Simulation summary

We ran r2SCAN+rVV10 on the reaction Hf(OtBu)4 → C16H35HfO4* + H* (by C-H scission; Hf(OtBu)4 = tetrakis(tert-butoxo)hafnium) at a full inhibitor layer of pyridine (bound by pyridine → C5H4N* + ½ H2; 4.7 per nm²), less one molecule per cell, on bare W(110) (1.48 nm² cell) (remark: the inhibitors move aside, over an unknown barrier) and found that its net Bader charge of the reacting W atom at the TS is 0.28 e, its net Bader charge of the reacting C atom at the TS is -0.25 e and its net Bader charge of the reacting H atom at the TS is -0.19 e.